Simulation summary

According to DFT-r2SCAN, Hf4MnPd [P4/mmm] has a hyperbolic spectral bandwidth Δ(ħω) of 0.00 eV and an average interband dielectric loss factor ε″ over the 800–2500 nm band of 37.
According to DFT-HSE06, CsMgZnF6 [No. 74] has a calculated bandgap energy of 0.43 eV.